Calculated properties

Calculations on Sn2SSe (Amm2) (on the lattice of Pb2SSe) with LDA yield a computed VBM–CBM gap of 0.39 eV.
Calculations on PtSnS2Se2 (P3m1) with PBE+D3(BJ) yield a volume per atom of 21.3 Å³/atom.
With GFN1-xTB (tight binding), we obtain for ordered Ga0.4Al0.6As0.8Sb0.2 (R3m) (under biaxial strain of +2.4% in the (10-10) plane) a strain energy of 8.341 meV per atom and an average in-plane stress (σ_xx + σ_yy)/2 (tensile > 0) of 2.372 GPa.
With HSE06@PBE, we obtain for anosovite-type tantalum(V) nitride (under biaxial strain of -3% in the (001) plane) a computed VBM–CBM gap of 2.20 eV.